rev-vdW-DF2 with spin-orbit coupling gives a heterostructure of monolayer HfS2 on polar monolayer CuInP2Se6 (cells: √3×√3 on 1×1, rotation: 30°, strained to fit: polar layer, its dipole: away from HfS2, its contact side: without Cu) (remark: not checked against measurements) a VBM relative to the vacuum level above, at Γ of the folded supercell Brillouin zone of -5.681 eV, a layer 1 character of the valence-band maximum (bottom layer = 1) of 100 %, a layer 2 character of the valence-band maximum (bottom layer = 1) of 0.00 %, a CBM relative to the vacuum level above, at M of the folded supercell Brillouin zone of -5.363 eV, a share of the CBM partial charge density in layer 1 from the bottom of 3 % and a share of the CBM partial charge density in layer 2 from the bottom of 97 %.